We ran HSE06 on I1 O2 Pb1 Sb1 (P21/m) and found that its mean distance from I to its 10 nearest neighbours is 3.711 Å.